Calculated properties

At the r2SCAN+rVV10 level, the reaction Zn* + 2 F* + SiCl4(g) → ZnFCl(g) + SiFCl3(g) at the added Zn atom (originally bonded to 5 F) on ZnF2(110) + 1 ZnF2 unit (1.65 nm² cell) (remark: this method missed its lab check on which materials etch) shows an overall reaction energy per removed atom of 1.35 eV. At the r2SCAN level, a Si dangling bond (backed by three O) near the interface of SiO2 on Si(001) (model 2) (2.6 Å into the amorphous SiO2 from interface 1, total charge 0, reaction: Si-H + H2O → Si-OH + H2) (remark: one path at one site in one model; the products have a lower arrangement; not checked against measurements) shows an energy of the final state with respect to the neutral passivated site alone and a free H2O molecule of -1.07 eV.